Calculated properties

Task: estimate the DFT-PBEsol result for Co₂Ni₃Al₂(100) (C2/m, No. 12) (11.2 Å film).
Answer: mean nearest-neighbour (NN) spacing 2.374 angstrom, distance between the top and bottom atomic planes of the slab 10.36 angstrom and smallest interatomic separation 2.270 angstrom

Q: What does DFT-PBEsol give for the (110) surface of RbAg3Te2 (C2/m) (8.7 Å film)?
A: The mean nearest-neighbour (NN) spacing is 2.855 angstrom, the distance between the top and bottom atomic planes of the slab is 7.684 angstrom and the smallest interatomic separation is 2.602 angstrom.

Task: estimate the DFT (r2SCAN) result for Au₂Ga₂Sn(0001) (P6₃/mmc, No. 194) (6.4 Å film).
Answer: mean nearest-neighbour (NN) spacing 2.653 angstrom, distance between the top and bottom atomic planes of the slab 4.656 angstrom and smallest interatomic separation 2.583 angstrom

Q: What does DFT-PBEsol give for Ga₃Bi(0001) (P6₃/mmc, No. 194) (9.2 Å film)?
A: The mean nearest-neighbour (NN) spacing is 2.853 angstrom, the distance between the top and bottom atomic planes of the slab is 6.899 angstrom and the smallest interatomic separation is 2.802 angstrom.